Computed values

PBE+U predicts that monoclinic SrCoF<sub>5</sub> in C2/c, #15 has a calculated lowest direct bandgap of 2.11 eV. HSEsol predicts that Cu2CdHfTe4 in P-42m has a calculated lowest direct bandgap of 2.36 eV, a calculated E<sub>gap</sub> with SO coupling of 2.17 eV, a calculated density of 6.59 g/cm^3 and a decomposition energy (negative if stable) of 47 meV per atom. HSE06 predicts that orthorhombic Li<sub>2</sub>HgO<sub>2</sub> in Fddd, #70 has a calculated lowest direct bandgap of 4.56 eV. PBE0 gives Cs2AlF5 in P4/mmm a calculated lowest direct bandgap of 8.60 eV and a calculated density of 3.79 g/cm^3. HSE06 predicts that dolomite-type MgCd(CO3)2 in R-3 has a calculated lowest direct bandgap of 6.47 eV, a calculated density of 4.10 g/cm^3 and a decomposition energy (negative if stable) of -5 meV per atom. r2SCAN+U gives triclinic V<sub>3</sub>Tc<sub>2</sub>F<sub>14</sub> in P-1, #2 a calculated lowest direct bandgap of 0.12 eV. r2SCANh gives tetragonal Li<sub>4</sub>Cu<sub>2</sub>Se<sub>3</sub> in I-4m2, #119 a calculated lowest direct bandgap of 2.30 eV, a calculated density of 4.32 g/cm^3 and a decomposition energy (negative if stable) of 14 meV per atom. HSE06 predicts that orthorhombic Na<sub>2</sub>AuBi in Cmcm, #63 has a calculated lowest direct bandgap of 0.67 eV. HSE06 gives monoclinic CaICl in C2/m, #12 a calculated lowest direct bandgap of 5.27 eV. r2SCAN+rVV10 gives triclinic NbNS<sub>4</sub> in P-1, #2 a calculated lowest direct bandgap of 1.20 eV. HSE06 predicts that HgS in Pnma has a calculated lowest direct bandgap of 2.86 eV. As measured, HgS (cinnabar (alpha), P3121) has a band gap of 2.1 eV (direct). HSE06 gives rhombohedral BaHgS<sub>2</sub> in R-3m, #166 a calculated lowest direct bandgap of 3.98 eV.